Computed values

transition-state theory on optB88-vdW//r2SCAN+rVV10 predicts that the reaction [C2H3O2]* + CoCp2 → C5H5* + [C2H3O2]Co(C5H5) (CoCp2 = bis(cyclopentadienyl)cobalt) at a full inhibitor layer of acetic acid (bound by AcOH + OH* → C2H3O2* + H2O; 3.4 per nm²), less one molecule per cell, on a-SiO2 slab with 4.1 surface OH per nm² (1.45 nm² cell, gas at 10 Pa) (remark: not checked against measurements; a higher saddle may lie on the way; from a constrained structure, not a true saddle; one patch of a glass that a learned potential made; the slab has a lower form; with estimated vibrations) has a log10 of the rate constant of the reaction from the adsorbed state in s⁻¹ (250 °C) of -7.7.